First-principles data

* monoclinic CsSrN9 (space group C2/c), V_{Sr}⁰ defect, 44-site supercell: PBEsol theoretical max. energy gap near E_F 3.817 eV, theoretical E_LUMO − E_HOMO 0.075 eV
* MoRu6, (001) film, approximately 12 Å thick, {210} in cubic notation, with cobalt replacing the outermost ruthenium: N12 WF 4.07 eV
* LiNbO3-type ZnSnO3 (space group R3c), Te substituting for Sn, 1 in 8: MACE-MPA-0 (machine-learned potential) substitution energy 2.53 eV
* monoclinic LuAlTa2O8 (space group P2): PBEsol effective mass of electrons 2.23 m₀
* rhombohedral MgY2CoO6 (space group R-3), (11-20)-oriented surface, film thickness 8.1 Å: HSE06 electron affinity χ 4.73 eV
* Sc2Zn2Sn (space group P4/mbm): PBEsol (remark: without LO-TO splitting) highest-frequency Γ mode without LO–TO splitting 261 cm⁻¹
* orthorhombic ordered Cs0.5Li0.5CuBr2 (space group I222), (001)-oriented surface, film thickness 13.5 Å: HISS+SOC (remark: doubtful: it includes the strain energy of another functional's geometry) surface energy σ 0.06 J/m2
* Pb7SeTe6 (space group I4/mmm), neutral Pb-on-Te antisite (site 2 of 3), 28-atom cell, from the pure elements: MACE-MPA-0 (machine-learned potential) energy of formation 1.59 eV
* trigonal Zr2TiPt9 (space group P-3m1): OFR2 DOS within ~0.4 eV of E_F 0.458 states/eV per atom
* trigonal In3As2Sb (space group P-3m1), Cu_{i}⁰ defect, 24-atom simulation cell, with respect to the elemental phases: PBEsol+D3(BJ) (remark: doubtful: it includes the strain energy of another functional's geometry) energy of formation -0.12 eV
* CsCu3O2 (space group P-3m1), Ni substituting for Cu, 1 in 18: PBEsol substitution energy 0.46 eV
* Cd2P3I (space group C2/c), (010) surface, 4.6 Å film: BEEF-vdW electron affinity χ 4.31 eV
* orthorhombic LiCuIn4AsPS4 (space group Pmn21): PET-OMat-S (machine-learned potential) cell volume per atom 24.2 Å^3/atom
* orthorhombic ScBiFe2O6 (space group Amm2), Sc_{Fe}⁰ defect, 30-atom simulation cell, with respect to the elemental phases: HSE06 (remark: not the ground state) energy of formation -4.58 eV
* orthorhombic CsCuS (space group Cmcm), (100)-oriented surface, film thickness 5.3 Å: r2SCAN+SOC E_vac − E_VBM 2.15 eV
* trigonal In4N3As (space group P3m1), V_{N}⁰ defect (site 1 of 3), 32-atom simulation cell, with respect to the elemental phases: PBEsol energy of formation 1.07 eV
* monoclinic ordered Mg0.125Zn0.875O (space group C2), V_{O}⁰ defect (site 3 of 4), 32-site supercell: HSE06 theoretical max. energy gap near E_F 2.707 eV, theoretical E_LUMO − E_HOMO 2.707 eV
* cubic ordered Mg2Si0.25Sn0.75 (space group Pm-3m): PET-OMat-S (machine-learned potential) lowest optical phonon frequency at Γ (imaginary shown as negative) 71.28 cm⁻¹
* orthorhombic LiCaSb (space group Pnma): WC cell volume per atom 24.0 Å^3/atom
* wurtzite aluminium arsenide (space group P63mc), (11-20)-oriented surface, film thickness 10.0 Å: rSCAN theoretical minimum direct energy gap 2.163 eV [experimental value: bulk AlAs (F-43m): smallest direct gap 3.0 eV (298 K)]
* monoclinic Hf2Fe7 (space group C2/m): optPBE-vdW DOS within ~0.4 eV of E_F 1.002 states/eV per atom, spin polarization near E_F -24.16 %, largest local magnetic moment (spin contribution) 2.244 μB
* orthorhombic indium orthotantalate (space group Pnc2), Ta_{In}⁰ defect, 24-site supercell: LDA (remark: doubtful) net spin magnetisation per cell 0.447 μB, largest local magnetic moment (spin contribution) 0.190 μB
* rhombohedral MgLa2SiO6 (space group R-3), Ga_{Mg} defect, substituted fraction x = 1/7: vdW-DF-C09 (remark: doubtful: it includes the strain energy of another functional's geometry) substitution energy 4.82 eV
* rhombohedral SrNiSi2 (space group R3m), Si_{i}⁰ defect, 32-atom simulation cell, with respect to the elemental phases: PET-MAD-S 1.6 (machine-learned potential) energy of formation 1.58 eV
* tetragonal Ta2Ir2AlSb (space group I-42d), (110)-oriented surface, film thickness 8.6 Å: PBEsol WF 4.43 eV
* orthorhombic Ag3PSe4 (space group Pmn21), Sn_{P} defect, substituted fraction x = 1/4: HSE06 substitution energy 0.03 eV
* monoclinic Gd2ZnO4 (space group C2/m), Ag_{Zn} defect, substituted fraction x = 1/4: HSE06 substitution energy 3.41 eV
* BaLaNiBiO6 (space group Cm), Ge substituting for Bi, 1 in 4: PBEsol (remark: doubtful: the moment doesn't fit the electron count, so bands are partly filled on this k-mesh) theoretical E_LUMO − E_HOMO 0.000 eV
* CoPdNi (space group P3m1), Au substituting for Pd (site 1 of 4), 25% Au: PBEsol (remark: doubtful) net spin magnetisation per cell 10.49 μB
* rhombohedral Ag3Al4 (space group R3), Ag_{Al}⁰ defect (site 1 of 2), 28-site supercell: vdW-DF2 DOS within ~0.4 eV of E_F 0.332 states/eV per atom
* MgCdHgTe3 (space group Cm): r²SCAN formation energy -0.60 eV per atom
* NiGa2Al (space group P21/m), neutral Al-on-Ni antisite, 24-atom cell, from the pure elements: HSE06 (remark: doubtful: it includes the strain energy of another functional's geometry) energy of formation 2.68 eV